Simulation summary

Crystal & Case & Method & Remark & Core-level N 1s binding-energy shift (relative to N bonded to C and Mo in gaseous Mo(NtBu)2(NMe2)2) [eV] \\
\hline
OH-terminated α-cristobalite SiO$_2$(101) bearing 4.9 single Si–OH groups per square nanometer & N atom (in C10H26MoN3O; bonded to C and Mo) of the adsorbed product of the step O-Mo(NtBu)2(NMe2)* + H2O → O-Mo(NtBu)(NHtBu)(NMe2)(OH)* (earlier: Mo(NtBu)2(NMe2)2 binds at O-H and loses NMe2 as HNMe2), surface coverage 0.61 nm⁻² & HSE06 ΔSCF on r2SCAN+rVV10 geometries & not checked against measurements; the product may have lower forms & 1.77 \\